Within PBEsol on r2SCAN geometries, an excess Ga atom in non-crystalline WN (largest-void insertion with ionic relaxation, mean of the per-site values) (remark: not checked against measurements; a learned potential made the glass; the glass settled further at some sites; an estimate, as the glass settled further at some sites) is found to have an insertion energy relative to bulk Ga of 0.62 eV. Within optB86b-vdW on r2SCAN geometries, interstitial palladium in iridium monosilicide (IrSi) (Pnma) (remark: not checked against measurements; it pushes an atom of Ir off its site) is found to have a heat of solution of Pd from bulk palladium of 1.60 eV. Within r2SCAN+rVV10 on r2SCAN geometries, an extra Sb atom in amorphous sp²-bonded BN (charge +2, Fermi level at mid-gap, mean over cells' lowest sites) (remark: not checked against measurements; the glass is a bond-switching model; the glass settled further in some cells) is found to have an insertion energy relative to bulk Sb of 2.52 eV and a solution energy relative to a free Sb atom of -0.27 eV. Within r2SCAN on r2SCAN+rVV10 geometries, one Ar atom in amorphous MgAl2O4 (at one cell's lowest site, centred 2.45 Å from the nearest atom of the undisturbed glass, closest contact Ar to Al 2.56 Å) (remark: not checked against measurements; a learned potential made the glass) is found to have a ΔE_sol (free gas → dissolved state, negative if exothermic) of 2.09 eV. Interstitial tin in vanadium(III) nitride (VN) (P-6m2) was studied in r2SCAN (remark: not checked against measurements; it pushes an atom of V off its site), where its heat of solution of Sn from bulk tin equals 15.82 eV. Interstitial zinc in vanadium aluminium carbide (V2AlC) (P6_3/mmc) was studied in optB86b-vdW on r2SCAN geometries (remark: not checked against measurements), where its heat of solution of Zn from bulk zinc equals 2.68 eV. In on Sc's site in ScAl (Pm-3m) (rich limits set by the pure elements or spontaneous vacancies, ignoring other compounds) was studied in r2SCAN (remark: not checked against measurements), where its dissolution energy of In from bulk In (Sc-rich) equals 1.34 eV and its dissolution energy of In from bulk In (Al-rich) equals 0.36 eV. Within r2SCAN, an excess Si atom in non-crystalline W2C (largest-void insertion with ionic relaxation, mean of the per-site values) (remark: not checked against measurements; a learned potential made the glass; an estimate, as the glass settled further at some sites; the glass settled further at some sites) is found to have an insertion energy relative to bulk Si of 0.46 eV. Within r2SCAN, an excess Pt atom in non-crystalline Ta40W35Si25 (largest-void insertion with ionic relaxation, mean of the per-site values) (remark: not checked against measurements; a learned potential made the glass; the glass settled further at some sites) is found to have an insertion energy relative to bulk Pt of -0.37 eV. One H2O molecule in BSG (Si30B8O72, B:Si = 4:15) (deepest energy well in a single cell, centered 2.08 Å from the closest atom of the undisturbed matrix, with a closest contact of 1.71 Å between O and B) was studied in r2SCAN+rVV10 (remark: not checked against measurements; the glass is a bond-switching model), where its ΔE_sol (free gas → dissolved state, negative if exothermic) equals -0.58 eV and its zero-point vibrational energy (ZPVE) correction to the solution energy equals 0.15 eV. Within PBEsol on r2SCAN geometries, substitutional indium on the silicon site in dinickel silicide (Ni2Si) (Pnma) (remark: not checked against measurements) is found to have a dissolution energy of In with elemental bulk In and Si as reference states of 2.03 eV. Within r2SCAN, substitutional gold on the aluminum site in AlNTi2 (P6_3/mmc) (remark: not checked against measurements) is found to have a dissolution energy of Au with elemental bulk Au and Al as reference states of 0.17 eV. Substitutional molybdenum on the platinum site in platinum dialuminide (PtAl2) (Fm-3m) (chemical potentials bounded by the elemental phases or spontaneous vacancy formation, competing compounds not considered) was studied in optB86b-vdW on r2SCAN geometries (remark: not checked against measurements), where its dissolution energy of Mo from bulk Mo (Pt-rich) equals 4.32 eV and its dissolution energy of Mo from bulk Mo (Al-rich) equals 1.66 eV. Hydrogen trapped by the carbon vacancy in titanium carbosilicide (Ti3SiC2) (P6_3/mmc) (H coordinated by 6 Ti, vacancy formation energy included, H referenced to H2 gas and removed C to elemental C) was studied in r2SCAN (remark: not checked against measurements), where its heat of solution without zero-point correction equals 1.82 eV and its solution energy E_sol including zero-point energy equals 1.84 eV. Within PBEsol on r2SCAN geometries, an excess Ga atom in non-crystalline TaC (largest-void insertion with ionic relaxation, mean of the per-site values) (remark: not checked against measurements; a learned potential made the glass; the glass settled further at some sites; an estimate, as the glass settled further at some sites) is found to have an insertion energy relative to bulk Ga of 0.00 eV. Within r2SCAN, Cd on B's site in TaB2 (P6/mmm) (remark: not checked against measurements; the ideal crystal is unstable in this method) is found to have a dissolution energy of Cd with elemental bulk Cd and B as reference states of 6.79 eV. Substitutional magnesium on the molybdenum site in AlMo3 (Pm-3n) was studied in RPBE on r2SCAN geometries (remark: not checked against measurements), where its dissolution energy of Mg with elemental bulk Mg and Mo as reference states equals 1.77 eV. Within r2SCAN, substitutional germanium on the boron site in zirconium boride (ZrB2) (P6/mmm) (remark: not checked against measurements; may not be converged with the cell's size) is found to have a dissolution energy of Ge with elemental bulk Ge and B as reference states of 3.22 eV. Within PBE0-D3(BJ) on r2SCAN+rVV10 geometries, one Ar atom in a-Zr2Al2O7 (deepest energy well in a single cell, centered 2.23 Å from the closest atom of the undisturbed matrix, with a closest contact of 2.58 Å between Ar and O) (remark: not checked against measurements; a learned potential made the glass; bonds of the glass change) is found to have a ΔE_sol (free gas → dissolved state, negative if exothermic) of 1.32 eV. Interstitial oxygen in moly disilicide (MoSi2) (I4/mmm) (energetically preferred site, O with 2 Si and 2 Mo neighbors, referenced to O2 gas) was studied in r2SCAN (remark: not checked against measurements), where its heat of solution without zero-point correction equals 1.17 eV and its solution energy E_sol including zero-point energy equals 1.22 eV. Within PBEsol on r2SCAN geometries, Cd on C's site in Ti2CN (I41/amd) (an ordered alloy) (remark: not checked against measurements) is found to have a defect formation energy of dissolved Cd, carbon chemical potential from diamond, Cd from its bulk of 7.24 eV. Within r2SCAN, Re on Ti's site in TiSi2 (Cmcm) (remark: not checked against measurements) is found to have a dissolution energy of Re with elemental bulk Re and Ti as reference states of 2.40 eV. an excess Bi atom in non-crystalline TiN (largest-void insertion with ionic relaxation, mean of the per-site values) was studied in r2SCAN (remark: not checked against measurements; a learned potential made the glass), where its insertion energy relative to bulk Bi equals 2.24 eV. Within DD-PBE0 on r2SCAN geometries, an excess Co atom in non-crystalline Hf2Si2O5N2 (charge state +2, E_F at midgap, averaged over the lowest-energy site of each cell) (remark: not checked against measurements; a learned potential made the glass) is found to have a solution energy relative to a free Co atom of -3.14 eV.